Simulation summary

BaSrAsBr (R3m, rhombohedral) by DD-r2SCANH => calculated band gap 2.54 eV
TlHgRhI6 (P312, trigonal) by PET-MAD-S 1.6 (machine-learned potential) => elastic constant C44 6.98 GPa, Poisson's ratio (Hill average) 0.357, longitudinal speed of sound in a polycrystal 1.845 km/s, transverse speed of sound in a polycrystal 0.870 km/s, elastic Debye temperature 85.14 K
MoSSe (Pnma, orthorhombic) by r2SCAN-L => density of states within about 0.4 eV of the Fermi level 0.440 states/eV per atom
Be2ZnHgS4 (P-42m, tetragonal), biaxial ε_∥ = -1%, (001) plane by PET-OMAD-S (machine-learned potential) => volume 17.6 Å³ per atom
Ta4WTi (P4/mmm, tetragonal) by PET-MAD-S 1.6 (machine-learned potential) (remark: without LO-TO splitting) => highest zone-center phonon 207 cm⁻¹
WPd3 (I4/mmm), at 10 GPa by EAM (force field) => volume 15.0 Å³ per atom
In2Al2P3As (Amm2, orthorhombic) by HISS => calculated band gap 2.28 eV
Ge2Si (P3m1), -0.75% biaxial strain in the (0001) plane by r²SCAN => lattice constant a 3.921 Å, lattice constant c 9.697 Å, density 4.460 g/cm³, mean distance to the nearest neighbour 2.401 Å, shortest distance from Si to its first shell of neighbours 2.394 Å, longest distance from Si to its first shell of neighbours 2.403 Å